crystal & symmetry & system & functional & computed electronic band gap [eV] \\
\hline
CsMn3AuTe4 & Ima2 & - & HSE06 & 2.33 \\
monoclinic Ga$_3$CsSe$_5$ & No. 14 & NM calculation & r2SCAN+rVV10 & 2.46 \\